{"compound": "Si3CGe2", "space_group": "P3m1", "system": "Sb substituting for Ge (site 1 of 2), 1 in 8", "method": "GFN1-xTB (tight binding)", "density of states within about 0.4 eV of the Fermi level [states/eV per atom]": 0.159}
{"compound": "CuAgNi4Sb2", "space_group": "P4/mmm, #123", "method": "BLYP", "density of states within about 0.4 eV of the Fermi level [states/eV per atom]": 0.539}
{"compound": "ordered Sn0.25Si1.25Ge0.5C", "space_group": "P3m1, #156", "method": "GGA-PBE", "density of states within about 0.4 eV of the Fermi level [states/eV per atom]": 0.169}
{"compound": "InTi3O6", "space_group": "R3, #146", "method": "PBE+rVV10L", "density of states within about 0.4 eV of the Fermi level [states/eV per atom]": 0.561, "spin polarisation near the Fermi level [%]": 65.37, "largest spin moment on one atom [μB]": 0.909}
{"compound": "ordered Sn0.125Si0.375Ge0.5", "space_group": "P3m1, #156", "system": "As incorporated on the Ge sublattice (As_Ge) (site 3 of 4), site fraction 1/16", "method": "AM05", "density of states within about 0.4 eV of the Fermi level [states/eV per atom]": 0.129}
{"compound": "SnPbSe2Te", "space_group": "R3m, #160", "system": "Sb incorporated on the Te sublattice (Sb_Te), site fraction 1/7", "method": "rVV10", "density of states within about 0.4 eV of the Fermi level [states/eV per atom]": 0.488}
{"compound": "Mo2Hf2C3", "space_group": "R3m, #160", "system": "neutral O interstitial (O_i), 28-site supercell", "method": "GGA-PBE", "density of states within about 0.4 eV of the Fermi level [states/eV per atom]": 0.397}
{"compound": "NbSSe", "space_group": "R3m", "method": "r2SCAN meta-GGA", "remark": "doubtful", "density of states within about 0.4 eV of the Fermi level [states/eV per atom]": 0.676}
{"compound": "Sn2Cu2AgAu3", "space_group": "Pm, #6", "method": "TPSS", "density of states within about 0.4 eV of the Fermi level [states/eV per atom]": 0.276}
{"compound": "Nb2Ti2CN3", "space_group": "Pmmm, #47", "method": "DFT-LDA", "density of states within about 0.4 eV of the Fermi level [states/eV per atom]": 0.414}
{"compound": "C15 CaPd2", "space_group": "Fd-3m", "system": "Hf substituting for Ca, 25% Hf", "method": "AM05", "density of states within about 0.4 eV of the Fermi level [states/eV per atom]": 0.517}
{"compound": "GaIn2As2Sb", "space_group": "P3m1, #156", "system": "neutral In vacancy (V_In) (next to 4 As), 24-site supercell", "method": "GGA-PBE", "density of states within about 0.4 eV of the Fermi level [states/eV per atom]": 0.360}
{"compound": "Al4CuIr", "space_group": "I422, #97", "method": "rSCAN", "density of states within about 0.4 eV of the Fermi level [states/eV per atom]": 0.359}
{"compound": "bcc Fe", "space_group": "Im-3m", "lab value": "ordered moment = 2.22 μB (bcc, for Fe, polarised neutron diffraction)", "method": "r2SCAN meta-GGA", "density of states within about 0.4 eV of the Fermi level [states/eV per atom]": 0.774, "spin polarisation near the Fermi level [%]": -65.19, "largest spin moment on one atom [μB]": 2.719}
{"compound": "RuSnSr2O6", "space_group": "I4/m, #87", "method": "GGA-PBE", "remark": "not the ground state", "density of states within about 0.4 eV of the Fermi level [states/eV per atom]": 0.332, "spin polarisation near the Fermi level [%]": -85.86, "largest spin moment on one atom [μB]": 1.412}
{"compound": "Heusler SnFe2V", "method": "r2SCAN meta-GGA", "remark": "not the ground state; doubtful", "density of states within about 0.4 eV of the Fermi level [states/eV per atom]": 0.843, "spin polarisation near the Fermi level [%]": -37.57, "largest spin moment on one atom [μB]": 2.104}
{"compound": "PtAg3", "space_group": "Pm-3m, #221", "method": "revPBE", "density of states within about 0.4 eV of the Fermi level [states/eV per atom]": 0.295, "energy of mixing from Ag and Pt in the Fm-3m structure [meV/atom]": 10.74}
{"compound": "SiMoN2", "space_group": "P3m1", "system": "neutral Mo interstitial, 36-atom cell", "method": "GGA-PBE", "density of states within about 0.4 eV of the Fermi level [states/eV per atom]": 0.222}
{"compound": "Al2CuAg", "space_group": "P-6m2, #187", "system": "In incorporated on the Ag sublattice (In_Ag), x_In = 25%", "method": "r2SCAN meta-GGA", "density of states within about 0.4 eV of the Fermi level [states/eV per atom]": 0.339}
{"compound": "Na5C3N6", "space_group": "Im-3m", "method": "r2SCAN meta-GGA", "remark": "doubtful: the average over energy may be far from the value at the Fermi level itself, and can even change the other way", "density of states within about 0.4 eV of the Fermi level [states/eV per atom]": 0.360}
{"compound": "TiTa2C3", "space_group": "Immm, #71", "method": "GGA-PBEsol", "density of states within about 0.4 eV of the Fermi level [states/eV per atom]": 0.300, "Drude plasma energy (mean over directions) [eV]": 6.659, "resistivity times mean free path, ρλ (mean over directions) [10⁻¹⁶ Ω m²]": 8.696, "energy of mixing from TaC and TiC in the Fm-3m structure [meV/atom]": -56.12}
{"compound": "TiHf7C5", "space_group": "Cm, #8", "method": "r2SCAN meta-GGA", "density of states within about 0.4 eV of the Fermi level [states/eV per atom]": 0.392, "energy of mixing from Hf8C5 and Ti8C5 in the R-3m structure [meV/atom]": 14.33}
{"compound": "Ni5Co4Fe2Mn", "space_group": "Pmmm, #47", "method": "DFT-LDA", "density of states within about 0.4 eV of the Fermi level [states/eV per atom]": 1.212, "spin polarisation near the Fermi level [%]": -6.82, "largest spin moment on one atom [μB]": 2.576}
{"compound": "TaSiC2", "space_group": "P63mc, #186", "system": "N incorporated on the C sublattice (N_C) (next to 3 Si and 1 Ta), x_N = 25%", "method": "DFT-LDA", "density of states within about 0.4 eV of the Fermi level [states/eV per atom]": 0.488}